## reaction Ru(PhEt)(chd)* → Ru(cyclo[CH2CHCHCHCHCH])(PhEt)* + H* on Ru(0001) precovered with 10.1 H per nm², 1.59 nm² cell, PhEt: ethylbenzene, chd: 1,3-cyclohexadiene
harmonic transition-state theory on optB88-vdW//rev-vdW-DF2 results
remark: the same calculation in rev-vdW-DF2 missed its lab check on clean surfaces' barriers; the search may have missed a lower arrangement of the layer; may be too fast, as any rise to the separated fragments isn't counted
log₁₀ of the forward rate constant k_f (s⁻¹) at 200 °C: 3.1
log₁₀ of the forward rate constant k_f (s⁻¹) at 300 °C: 4.8
log₁₀ of the forward rate constant k_f (s⁻¹) at 400 °C: 6.0

## the reaction Ta(N(CH3)2)5* + H* → Ta(N(CH3)2)4* + HN(CH3)2* on Al-terminated Al3Ta(110)
rev-vdW-DF2 results
remark: the saddle is only one stage's, and another may be higher; DFT didn't follow the whole path
d_TS(Ta-N), breaking bond: 2.17 Å
r(N···H) of the newly forming bond in the transition structure: 1.47 Å
ν‡ (magnitude of the imaginary frequency, fixed slab): 1148 cm^-1
q_ads(TS), net Bader charge: -0.14 e
zero-point energy correction to the forward activation energy: 0.02 eV

## bare Mo(110) surface, Al atom (bonded to O and 2 C, and to 2 Mo of the surface) of intact adsorbed AlMe2(OiPr), adsorbate coverage of 0.89 per nm²
r²SCAN ΔSCF on r²SCAN+rVV10 geometries results
remark: its lab check passed, but had no case like this; its calibration, in a metal, may not carry over; at best metastable, as a reacted form is lower
Al 2p3/2 core-electron binding energy (CEBE) from E_F on a scale anchored to one measured line: 72.73 eV

## OH-terminated α-cristobalite SiO2(101) bearing 4.9 single Si–OH groups per square nanometer, C atom (in C3H9Al; bonded to 3 H and Al; C-Al 1.96 Å; one of 2 alike) of the adsorbed product of the step O-SiMe3* + Al2Me6 → O-Al2Me5* + SiMe4 (earlier: SiMe3(NMe2) binds at O-H and loses NMe2 as HNMe2), adsorbate coverage of 0.61 per nm²
r²SCAN+rVV10 results
remark: the product may have lower forms
smallest bonded C–H distance: 1.09 Å
longest C–H bond length: 1.10 Å
vertical distance above the highest heavy atom of the adsorbate-free surface: 3.0 Å

## CHCHC(CHC)CHC* → CCHC(CHC)CHC* + H* on Ni(111)
optB88-vdW//rev-vdW-DF2 results
remark: not checked against measurements
ΔE_rxn (species adsorbed separately): 0.02 eV

## organosilicate glass (SiCOH) with one methyl group to three Si (modelled as Si30C10O55H30), reaction Si-O + NH3 → Si-NH2 + H-O of one molecule with one Si-O bond, mean over 3 typical bonds
rev-vdW-DF2 on r²SCAN+rVV10 geometries results
remark: the same calculation in r2SCAN+rVV10 missed its lab check on reaction energies; the glass is a bond-switching model
product-state energy with the free molecule plus empty glass as the zero of energy (negative = more stable): 1.03 eV

## NH3-assisted hydrolysis of the Si-Cl bond of Si(SiH3)3-Cl (cluster model of halogen-etched Si) in water, 3 additional explicit water molecules, 1 M etchant, associative mechanism
ωB97M-V/C-PCM//B3LYP-D4 results
remark: this method missed its lab check; rough, as its top isn't a saddle
maximum Gibbs energy rise from the reactants or any minimum to a later transition state at 25 °C: 34.0 kJ mol⁻¹
log10 of the reaction rate per bond in 1/s from the Eyring equation at 25 °C with 1 M etchant: 6.8

## gas-phase dissociative ionization e⁻ + HfCp2(OMe) → HfCp2 + OCH3⁺ (rearranged) + 2 e⁻
ωB97M-V//ωB97X-D3(BJ) results
remark: not checked against measurements; a ground state's spin is unsure
thermodynamic threshold (T = 0 K): 12.24 eV

## pair of neutral La and Pt atoms in vacuum, lowest-energy electronic state found
scalar-relativistic r²SCAN results
energy spacing of the two most stable electronic configurations identified at an interatomic distance of 1.1 Å: 0.34 eV
energy spacing of the two most stable electronic configurations identified at an interatomic distance of 1.2 Å: 0.43 eV
energy spacing of the two most stable electronic configurations identified at an interatomic distance of 1.3 Å: 0.41 eV
energy spacing of the two most stable electronic configurations identified at an interatomic distance of 1.4 Å: 0.31 eV
energy spacing of the two most stable electronic configurations identified at an interatomic distance of 1.5 Å: 0.16 eV
energy spacing of the two most stable electronic configurations identified at an interatomic distance of 1.6 Å: 0.01 eV

## otherwise H-saturated Si(110) surface, band of the scissor of SiH2 bonded to C and Si (one mode per cell) at the reacting site before the step SiH2CH3* → SiH* + CH4(g) (at two bonded surface atoms (Si-SiH2CH3 and Si-H)), 1.3 nm² supercell
DFT (PBEsol) results
remark: not checked against measurements
out-of-plane IR intensity per cell: 0.4 km/mol

## c-CH2CH2CH2CHCH on IrAl(110) with mixed Al/Ir termination
optB88-vdW//rev-vdW-DF2 results
remark: the same calculation in rev-vdW-DF2 missed its lab check
surface binding energy of the adsorbate, E_b (negative if bound): -1.32 eV
formation energy referenced to gas-phase CH4 and H2: 3.48 eV

## pair of neutral W and Os atoms in vacuum, lowest-lying state found, measured from the free-atom dissociation limit
scalar-relativistic LDA results
remark: not checked against measurements
two-body interaction energy at 0.45 Å separation: 7400.0 eV
two-body interaction energy at 0.5 Å separation: 5200.1 eV
two-body interaction energy at 0.6 Å separation: 2618.9 eV
two-body interaction energy at 0.7 Å separation: 1416.2 eV
two-body interaction energy at 0.8 Å separation: 799.2 eV
two-body interaction energy at 0.9 Å separation: 461.8 eV

## Cu2O(100) with a bridging OH density of 5.6 nm⁻², as a model of the native oxide on Cu, reaction C4H12NSi* + H2O → C4H13NOSi + H* at a full inhibitor layer of bis(dimethylamino)dimethylsilane (bound by SiMe2(NMe2)2 + H* → SiC4H12N* + C2H7N; 1.4 per nm²), 1.43 nm² surface unit cell
r²SCAN+rVV10 results
length of the new H-O bond in the product: 0.97 Å

## CoSi (space group P213), Nb on Co's site
RPBE results
remark: it's magnetic in only some functionals
local magnetic moment of the Nb defect atom, positive when parallel to the cell's total moment: 0.00 μB

## gaseous SiH2ClNHN(CH3)2
ωB97X-D3(BJ) results
dipole moment: 2.72 D

## low-density a-InGaZnO4 model with ρ = 5.53 g·cm⁻³, O atom (bonded to 3 In; 2.94 Å from the defect) at an O vacancy holding one H (charge -1; as H on metal; the missing O was bonded to 3 In and 1 Ga; nearest metals Zn at 1.4 Å, In at 1.8 Å, In at 2.3 Å, Ga at 3.0 Å and Ga at 3.5 Å)
r2SCAN meta-GGA results
remark: such values missed their lab check; a learned potential made the glass; metals trap two of the electrons, and in HSE06 such forms are almost never as stable as charge +1; includes a lasting rearrangement of the glass
¹⁷O QCC (C_Q): 5.13 MHz
quadrupolar asymmetry parameter η_Q: 0.63

## aluminium antimonide (AlSb), Co_i
DD-RSH-CAM results
remark: a lower state may be missing; this method missed its lab check on levels
ZPL position for hole capture by a center of charge 0: 1.36 eV
E_rel (h⁺ capture at q = 0): 0.10 eV
PL peak position for radiative hole capture by the 0 charge state: 1.26 eV
emission linewidth at 300 K for hole capture by the 0 charge state: 0.17 eV

## Gd-doped antipolar orthorhombic Pbca ZrO2 with 6.25% Gd on the cation sites and 1.56% charge-compensating O vacancies on the O sites, ε_xx = ε_yy = +2% referred to the polar phase's (001) plane, this phase's own lowest-energy orientation, one SQS realization, Zr30Gd2O63
HSE06 on r²SCAN+rVV10 geometries results
remark: not checked against measurements
energy referenced to the polar Pca21 film: -7.5 meV per formula unit

## amorphous 3:1:1 indium-gallium-zinc oxide, O atom (bonded to 2 In and 1 Ga; 3.83 Å from the defect) at interstitial H (charge +1; as a hydroxyl; nearest metals Ga at 2.6 Å, In at 2.6 Å, In at 2.6 Å, In at 3.0 Å and Zn at 3.2 Å)
r2SCAN meta-GGA results
remark: not checked against measurements; a learned potential made the glass; without the cell's charged background, about 0.2 eV higher per unit of positive charge; with the core hole its sign may differ
O 1s binding energy shift in the initial-state approximation, relative to the O mean in the pristine film: 0.32 eV
change in the atom's initial-state O 1s binding energy on introducing the defect: 0.27 eV

## bare NiSi(010), in the setting Pnma, whose b is the shortest axis, C atom (in C5CrO5; bonded to O and Cr, and to Ni of the surface) of reacted Cr(CO)6 (split into C5CrO5 (on Ni and Si) and CO (on Ni)), coverage 0.89 per nm²
RPBE ΔSCF on r²SCAN+rVV10 geometries results
remark: not checked against measurements; the thin slab distorts; the surface is metastable, as it has a lower form; other products may be lower
carbon 1s binding energy plus the work function of the adsorbate-free surface, relative to the 1s binding energy of carbon bonded to oxygen and chromium in Cr(CO)6 vapor: -2.94 eV

## gaseous Si(CF3)2, name: bis(trifluoromethyl)silicon
ωB97M-V without VV10//ωB97X-D3(BJ) results
dipole moment: 2.11 D

## an isolated pair of neutral B and Rh atoms, lowest electronic state found, relative to the separate atoms
scalar-relativistic CCSD(T) results
remark: not checked against measurements
two-body interaction energy at 0.125 Å separation: 10304.1 eV
two-body interaction energy at 0.15 Å separation: 7460.9 eV
two-body interaction energy at 0.2 Å separation: 4400.5 eV
two-body interaction energy at 0.25 Å separation: 2822.9 eV
two-body interaction energy at 0.3 Å separation: 1861.8 eV
two-body interaction energy at 0.35 Å separation: 1263.8 eV

## Si on Ta's site in amorphous Ta36Si14N50, mean over sites
PBEsol on r²SCAN geometries results
remark: not checked against measurements; a learned potential made the glass; only 1 site gave a value; sites were chosen for an easy hop of the host's atom
binding energy to a neighboring Ta vacancy (positive = attractive): -0.06 eV
E_m (hop into adjacent Ta vacancy): 0.94 eV
ΔQ relative to Ta self-diffusion (ΔE_m − E_b, vacancy mechanism, E_b > 0 for attraction): 0.01 eV

## aqueous oxidation of the Ge-Ge bond of GeH2(GeH3)-GeH3 (a cluster model of germanium) by H2O2 with F⁻, +3 explicit H2O, [preassociated etchant] = 1 M, one-step oxidation
r²SCAN-D4/SMD//B3LYP-D4 results
remark: this method missed its lab check; the change with temperature is unreliable; ωB97M-V's barriers for Ge and SiGe are far above those from measured etch rates
log10(k_Eyring/s⁻¹) per bond at 80 °C with 1 mol/L pre-associated etchant: -4.5

## niobium monoarsenide (NbAs) (space group I41md), freestanding 0.69 nm (100) film, 4-atomic-layer film with current flowing along [010] at 300 K
PBEsol on rescaled r²SCAN geometries results
remark: not checked against measurements; a slightly lower magnetic state may exist
ballistic conductance per width G/W at -0.2 eV relative to the Fermi level: 3.70 G₀/nm
ballistic conductance per width G/W at -0.1 eV relative to the Fermi level: 4.51 G₀/nm
ballistic conductance per width G/W at +0.1 eV relative to the Fermi level: 3.22 G₀/nm
ballistic conductance per width G/W at +0.2 eV relative to the Fermi level: 3.23 G₀/nm

## HfF4(100) surface, ligand transfer F* + Ga(NMe2)3 → NMe2* + GaF(NMe2)2, which hands NMe2 to a top Hf atom (originally bonded to 6 F), surface unit cell of 1.52 nm²
ωB97M-V//r²SCAN+rVV10 results
remark: r2SCAN+rVV10 missed its lab check on barriers; a higher saddle may lie on the way; a lower path may exist
activation energy from the adsorbed state: 0.79 eV
transition-state energy relative to the separated reactants: -1.99 eV
activation energy of the reverse reaction, measured from the adsorbed products: 0.23 eV
overall activation barrier including product desorption (maximum energy increase from any state to a subsequent one): 2.77 eV

## As dangling bond (backed by one As, one Ga and one In) with added H near the interface of Al2O3 on As-terminated In0.5Ga0.5As(001), 0.9 Å below the upper Al2O3/As-terminated In0.5Ga0.5As(001) interface (interface 1), in the In0.5Ga0.5As
r2SCAN meta-GGA results
remark: one site in one model; the carrier is trapped on other atoms nearby; a lower structure may be missing; not checked against measurements
binding energy of H relative to a free H atom (positive if bound), charge state 0 before and after binding: 2.86 eV

## polar orthorhombic (Pca21) Hf0.5Zr0.5O2 with Ga on 3.12% of the cation sites, Sc on 3.12% of the cation sites and compensating vacancies on 1.56% of the O sites, stress-free, one quasi-random Hf15Zr15GaScO63 cell
DFT (PBEsol) results
remark: not checked against measurements
theoretical energy band gap (counting any defect levels): 3.52 eV

## CCN adsorbed on Al-terminated theta-CuAl2(001)
rev-vdW-DF2 results
remark: this method missed its lab check
formation energy taking CH4(g), NH3(g) and H2(g) as reference states: 3.13 eV

## the Σ3 (110) twist grain boundary in bcc Nb
RPBE results
remark: not checked against measurements
W_sep (work of separation): 3.63 J/m²

## dissociative electron ionisation of an isolated TaClBr3 molecule giving neutral TaClBr2, Br⁺ and 2 outgoing electrons
r²SCAN-D4//ωB97X-D3(BJ) results
remark: not checked against measurements; a ground state's spin is unsure
thermodynamic threshold (T = 0 K): 15.72 eV

## Nb4N3 (space group I4/mmm), Co diffusion via vacancies, substituting for Nb, as a complex with a vacant Nb site
r2SCAN meta-GGA results
remark: not checked against measurements
solute–vacancy binding energy (positive = attractive): 0.17 eV